First-principles data

We ran r²SCAN on SnGeTe2 (space group P2_1/c) and found that its incompressibility is 19 GPa. We ran r²SCAN on HfTi14Sn4TcO40 (space group P-1) and found that its incompressibility is 198 GPa. When YHfTaB6 (space group P-6m2) is calculated with r²SCAN, the incompressibility is 242 GPa. We ran r²SCAN on KTa2Mo2Si8N16 (space group Cmcm) and found that its incompressibility is 98 GPa.